{"compound": "AlMe3 adsorbed on amorphous Al2O3 with 7.2 OH per nm²", "system": "coverage 0.90 per nm², intact", "method": "RPA+rSE@PBEsol//r²SCAN+rVV10", "remark": "not checked against measurements; one small patch, and a learned potential made the glass; counts from the monomer, though the vapour can be largely dimers; the surface is metastable, as it has a lower form; at best metastable, as a reacted form is lower in r2SCAN+rVV10; a bond of the surface opens", "ΔE_ads (negative means binding) [eV]": -1.80}
{"compound": "AlMe2(OiPr) adsorbed on β-Si3N4(0001) with 6.0 F and 6.0 NH per nm²", "system": "coverage 0.67 per nm², intact", "method": "HSE06-D3//r²SCAN+rVV10", "remark": "not checked against measurements; counts from the monomer, though the vapour can be largely dimers; at best metastable, as a reacted form is lower in r2SCAN+rVV10", "ΔE_ads (negative means binding) [eV]": -0.99}
{"compound": "adsorbed H2O2 on alpha-cristobalite SiO2(101), 4.9 single SiOH/nm²", "system": "coverage 0.61 per nm², intact", "method": "HSE06-D3//r²SCAN+rVV10", "remark": "the same calculation in r2SCAN+rVV10 missed its lab check", "ΔE_ads (negative means binding) [eV]": -0.72}
{"compound": "C6H6(ads) on O-precovered Mo(110) with an O areal density of 11.4 × 10^14 cm⁻²", "system": "1.75 nm² cell", "method": "optB88-vdW//rev-vdW-DF2", "remark": "the same calculation in rev-vdW-DF2 missed its lab check on clean surfaces; the layer has a lower arrangement that the search missed", "binding energy to the surface (negative if bound) [eV]": -0.91}
{"compound": "Hf(NEtMe)4 adsorbed on Si(111), with one H on each top Si atom", "system": "coverage 0.65 per nm², intact", "method": "HSE06-D3//r²SCAN+rVV10", "remark": "not checked against measurements", "ΔE_ads (negative means binding) [eV]": -0.81}
{"compound": "SiH4(ads) on Si-precovered Ru(0001) with an Si areal density of 11.8 × 10^14 cm⁻²", "system": "1.02 nm² cell", "method": "optB88-vdW//rev-vdW-DF2", "remark": "the same calculation in rev-vdW-DF2 missed its lab check on clean surfaces; an adsorbed state may be short-lived; the layer has a lower arrangement that the search missed", "binding energy to the surface (negative if bound) [eV]": -0.28}
{"compound": "Al(NMe2)3 adsorbed on amorphous HfO2 with 6.7 OH per nm²", "system": "coverage 0.84 per nm², intact", "method": "RPBE-D3//r²SCAN+rVV10", "remark": "not checked against measurements; one small patch, and a learned potential made the glass; counts from the monomer, though the vapour can be largely dimers; at best metastable, as a reacted form is lower in r2SCAN+rVV10", "ΔE_ads (negative means binding) [eV]": -2.12}
{"compound": "H2 adsorbed on Ni/Si-terminated NiSi(111) precovered with 5.2 H per nm²", "system": "1.16 nm² cell", "method": "RPBE//rev-vdW-DF2", "remark": "the same calculation in rev-vdW-DF2 missed its lab check on clean surfaces; the search may have missed a lower arrangement of the layer", "binding energy to the surface (negative if bound) [eV]": 0.13}